| compound | symmetry | case | theory | remark | result |
|---|---|---|---|---|---|
| Ir4CuAl5 | P4/mmm | - | r2SCAN+D3(BJ) | - | volume 13.1 Å^3/atom |
| Sc5Ag4In | P4/mmm | (110) surface, 7.2 Å film | HSEsol | doubtful: it includes the strain energy of another functional's geometry | surface energy 1.34 J/m^2 |
| Tl2HfSe3 | P21/m | (010) surface, 5.9 Å film | DFT-LDA | doubtful: it includes the strain energy of another functional's geometry | surface energy 0.57 J/m^2 |
| SrAuAg2 | R3m | - | HSE12s | - | density of states within about 0.2 eV of the Fermi energy 0.286 states/eV per atom; average electron speed at the Fermi level 9.169 10⁵ m/s |
| tetragonal Zr2TaRh | P4/mmm, #123 | - | GGA-PBEsol | - | calculated bandgap 0.00 eV |
| Rb2LiCoCl6 | P-3m1 | - | r2SCAN meta-GGA | - | heat of formation -1.71 eV per atom |
| trigonal Mg7In2Ga | P3m1, #156 | neutral V(In) (8-fold site), relative to the pure elements, supercell of 40 atoms | GGA-PBEsol | - | energy of formation 1.11 eV |
| orthorhombic ordered Ba0.25Ca0.75Se | Imma, #74 | - | SOGGA | - | volume 27.9 Å^3/atom |
| Cu2SiS3 | Cmc21 | (100) surface, 10.8 Å film | HSEsol | doubtful: it includes the strain energy of another functional's geometry | surface energy 0.24 J/m^2 |
| monoclinic KN2O2SF5 | P21/m, #11 | P(S), 1 out of 4 | r2SCAN+rVV10 | - | net spin magnetic moment per cell 1 μ_B; largest local magnetic moment (spin contribution) 0.362 μ_B |
| tetragonal Ti3RhZn2 | P4mm, #99 | Li(Zn) (next to 1 Rh, 9 Ti and 4 Zn), 1 out of 8 | r2SCAN+SOC | doubtful: it includes the strain energy of another functional's geometry | substitution energy 1.27 eV |
| monoclinic La2CuSi2(010) surface | C2/m, #12 | 8.4-Å-thick slab | GGA-PBEsol | - | surface energy 1.38 J/m^2 |
| tetragonal Y3Ni2Zn | P4/mmm, #123 | - | PET-OMat-S (machine-learned potential) | - | lowest zone-center optical phonon frequency (negative if imaginary) 55.40 cm⁻¹ |
| tetragonal Ti5MoCu2 | I4/mmm, #139 | neutral V(Cu), simulation box of 32 atoms | r2SCAN meta-GGA | doubtful: the result may have an error that comes from the set-up or the analysis | average outward relaxation of the first-neighbor shell around the defect -0.037 Å |
| monoclinic TaSn2S6 | C2/m, #12 | two-dimensional (2D) nanosheet, N = 2 layers | r2SCAN+D3(BJ) | - | density of states within about 0.2 eV of the Fermi energy 0.174 states/eV per atom |
| In5Al2Sb7 | P1 | neutral Sb-on-In antisite (site 2 of 3), 42-atom cell | r2SCAN meta-GGA | - | average outward relaxation of the first-neighbor shell around the defect 0.132 Å; maximum host-atom displacement 0.145 Å |